{"formula": "triclinic Ba4HfN4", "sg": "P-1, no. 2", "xc": "r2SCAN", "hole mass 18° off [01−1] [m_e]": 0.95, "hole mass 15° off [110] [m_e]": 0.99, "hole mass 24° off [1−1−1] [m_e]": 4.0}
{"formula": "orthorhombic ZnNiPt2O6", "sg": "Cmmm, no. 65", "xc": "r2SCAN+U", "hole effective mass along [100] [m_e]": 1.1, "hole effective mass along c [m_e]": 1.1, "hole eff. mass (b direction) [m_e]": 1.3}
{"formula": "CaFeZrNbO7", "sg": "Cc", "xc": "r2SCAN+U", "hole eff. mass (b direction) [m_e]": 0.98, "[101] hole mass [m_e]": 20}
{"formula": "monoclinic TaMoS4", "sg": "Cm, no. 8", "xc": "r2SCAN+rVV10", "hole effective mass along c [m_e]": 0.69, "hole eff. mass (b direction) [m_e]": 0.74, "m_h* (⊥ bc plane) [m_e]": 15}
{"formula": "monoclinic Se2O2F2", "sg": "C2, no. 5", "xc": "r2SCAN+rVV10", "hole band mass in a direction inclined at 9° to [100] [m_e]": 0.49, "hole eff. mass (b direction) [m_e]": 1.1, "effective hole mass along a direction tilted 9° from the normal to the a–b plane [m_e]": 4.6}
{"formula": "LiTcF5", "sg": "C2/c", "xc": "r2SCAN", "hole effective mass along [100] [m_e]": 9.3, "hole eff. mass (b direction) [m_e]": 12}
{"formula": "monoclinic CrSbS4", "sg": "C2/m, no. 12", "xc": "r2SCAN+rVV10", "hole effective mass along [100] [m_e]": 0.52, "hole eff. mass (b direction) [m_e]": 2.8, "out-of-plane hole effective mass (⊥ ab) [m_e]": 9.4}
{"formula": "trigonal CaCd2Sb2", "sg": "P-3m1, no. 164", "xc": "r2SCAN+rVV10", "basal-plane hole effective mass [m_e]": 0.25, "hole effective mass along c [m_e]": 0.47}
{"formula": "monoclinic Cu2MgSiSe2S2", "sg": "C2, no. 5", "xc": "r2SCAN", "hole effective mass at 19° from the c axis [m_e]": 1.1, "hole eff. mass (b direction) [m_e]": 1.2, "hole effective mass at 19° from the normal to the bc plane [m_e]": 1.3}
{"formula": "Ca2P2S6", "sg": "C2/m", "xc": "r2SCAN+rVV10", "hole band mass in a direction inclined at 12° to [100] [m_e]": 2.0, "hole eff. mass (b direction) [m_e]": 2.5, "effective hole mass along a direction tilted 12° from the normal to the a–b plane [m_e]": 3.5}
{"formula": "FeScO3", "sg": "P63/mmc", "xc": "r2SCAN+U", "basal-plane hole effective mass [m_e]": 4.0, "hole effective mass along c [m_e]": 1.8}
{"formula": "wendwilsonite (Ca2Mg(AsO4)2·2H2O)", "xc": "r2SCAN", "hole effective mass at 3° from the c axis [m_e]": 4.3, "hole eff. mass (b direction) [m_e]": 8.8, "hole effective mass at 3° from the normal to the bc plane [m_e]": 14}
{"formula": "tetragonal CsEuI2Cl", "sg": "P4/mbm, no. 127", "xc": "r2SCAN+rVV10", "hole effective mass along c [m_e]": 5.0}
{"formula": "SnGeMoO6", "sg": "P42nm", "xc": "r2SCAN", "basal-plane hole effective mass [m_e]": 5.6, "hole effective mass along c [m_e]": 21}
{"formula": "monoclinic AuTeI", "sg": "P2_1/c, no. 14", "xc": "r2SCAN+rVV10", "hole mass 11° off [101] [m_e]": 1.1, "hole eff. mass (b direction) [m_e]": 1.3, "hole mass 11° off [10−1] [m_e]": 2.6}
{"formula": "Mg4ZnSe5", "sg": "R3m", "xc": "r2SCAN+rVV10", "basal-plane hole effective mass [m_e]": 0.89}